Task: estimate the PBEsol result for ScLiC (F4̄3m) (remark: doubtful).
Answer: static relative permittivity 18.6

Task: estimate the r2SCAN result for LiO₈ (Cm) (+4.5% shear strain between [010] and [100]) (remark: doubtful: two programs disagree under PBEsol).
Answer: mean NN distance 1.315 Å, shortest bond length from O to its first coordination sphere 1.210 Å and longest O–neighbour distance in the first coordination sphere 1.235 Å

Task: estimate the r2SCAN result for Sn₂CaSrTe₄ (P2/m).
Answer: lattice constant a 7.931 Å, unit cell dimension b 4.577 Å, c-axis lattice parameter 7.989 Å, volumetric mass density 5.312 g/cc, mean NN distance 3.219 Å and lattice parameter β (conventional cell) 109.3 degrees

Q: What does HSE06+D3 give for AuAgN₄Te₂ (P1̄) (+0.75% uniaxial strain along [010])?
A: The atomic volume is 28.1 Å3/atom.